First-principles data

Within r2SCAN ΔSCF, the v_As–Zn_Ga complex in CuAu-I ordered In0.5Ga0.5As (P-4m2, no. 115) (In and Ga in alternate (001) planes (the real alloy is mostly random), charge +2, atom: In with 3 As at 2.57 to 2.58 Å, 3.1 Å from the defect) (remark: such values missed their lab check, which had only other elements; one k-point can split like atoms by about 0.3 eV) is found to have an In 3d BE shift due to initial-state effects, relative to the perfect lattice of 1.00 eV.